a-Si3N4 slab terminated by NH2 (4.3 nm⁻²) and NH (4.3 nm⁻²), reaction N-H* + HfCp(OMe)3 → N-Hf(C5H5)(OMe)2* + MeOH (HfCp(OMe)3 = (cyclopentadienyl)trimethoxohafnium) at a full inhibitor layer of acetylacetone (enol) (bound by Hacac + NH2* → C5H7O2* + NH3; 3.4 per nm²), less one molecule per cell,, lateral cell area: 1.16 nm²; r2SCAN+rVV10 (remark: one patch of a glass that a learned potential made; the slab has a lower form); net Bader charge of the reacting N atom at the TS: -1.78 e; net Bader charge of the reacting H atom at the TS: 0.59 e; net Bader charge of the reacting Hf atom at the TS: 2.52 e; net Bader charge of the reacting O atom at the TS: -1.24 e